First-principles data

formula, symmetry, functional, remark, magnetic moment [Bohr magnetons per atom]
tetragonal Ba2FeMoSe6 (barium iron molybdenum selenide), I4/m, PBEsol, doubtful, 0.18